Q: What does r²SCAN give for KTiF2BrCl (I4/mmm)?
A: The net spin moment is 0.17 μ_B/atom.

Task: estimate the optB88-vdW result for Mg3VO4 (P2/c) (under biaxial strain of -3.6% in the (100) plane).
Answer: net spin moment 0.00 μ_B/atom

Q: What does MS2 give for CaMn2As2 (P-3m1) (remark: not the ground state)?
A: The net spin moment is 1.92 μ_B/atom.

Q: What does HSE06 give for Cu7Co (Fm-3m) (on the lattice of Rh7Co)?
A: The net spin moment is 0.27 μ_B/atom.

Q: What does MS1 give for Ni7Ge (Fm-3m) ((001) biaxial strain, ε_∥ = +3.6%, ε_⊥ = 0)?
A: The net spin moment is 0.50 μ_B/atom.

Task: estimate the HSE06 result for PtNi2 (Cmcm).
Answer: net spin moment 0.74 μ_B/atom

Q: What does PBEsol+SOC give for TaFeRh2 (P4/mmm) (using the TaRuRh2 cell parameters)?
A: The net spin moment is 0.46 μ_B/atom.

Task: estimate the TM result for SrCuCl4 (I4/mcm) (remark: not the ground state).
Answer: net spin moment 0.17 μ_B/atom

Q: What does HSE06 give for GdAu2Si2 (I4/mmm)?
A: The net spin moment is 1.42 μ_B/atom.

Task: estimate the LDA result for manganese distannide (P4/mmm) (remark: not the ground state).
Answer: net spin moment 1.12 μ_B/atom

Q: What does LDA give for AgCr4NiS8 (F-43m)?
A: The net spin moment is 0.64 μ_B/atom.

Task: estimate the WC result for TiBiS2 (P-6m2) (+1.8% shear strain between [11-20] and [0001]).
Answer: net spin moment 0.05 μ_B/atom